Simulation summary

At the LDA level, M'-YTaO$_{4}$ (space group P2/c, monoclinic) (remark: doubtful: it includes the strain energy of another functional's geometry) shows an energy relative to the P-4m2 structure of -181.1 meV/atom. At the r²SCAN level, CdZnTe$_{2}$ (space group R3m, rhombohedral) shows an energy relative to the P-4m2 structure of 8.17 meV/atom.